Computed values

Y4CoRhPd (P2/m)
functional: PBEsol
cell volume per atom: 22 Å3/atom

Se6 Sn2 V1 (No. 12)
functional: r2SCAN+D3(BJ)
cell volume per atom: 24 Å3/atom

Bi2 Mg1 O4 (No. 12)
functional: HSE06
cell volume per atom: 15 Å3/atom

Pb3 S1 Se3 Zn1 (No. 38), at 1 GPa
functional: PET-OMat-S (machine-learned potential)
cell volume per atom: 28 Å3/atom

Si1 Ti1 (No. 65)
functional: HSE06
cell volume per atom: 14 Å3/atom

Ta4 V5 (No. 139)
functional: PET-OMat-S (machine-learned potential)
cell volume per atom: 16 Å3/atom

Cd1 Cu4 Hf1 (No. 216)
functional: r2SCAN
cell volume per atom: 14 Å3/atom

PbHg4Te5 (I-4m2)
functional: AM05
cell volume per atom: 36 Å3/atom